Calculated properties

Crystal & Space group & System & Method & Maximum PM-phase persistent d-shell moment [Bohr magnetons] & Largest unscreened (instantaneous) d-shell local moment [Bohr magnetons] & Quasiparticle mass enhancement factor m*/m_b \\
\hline
CoNiV2Sb4 & P-3m1 & -0.75% biaxial strain parallel to (0001) & PBEsol+DMFT & 0.633 & 2.091 & 1.487 \\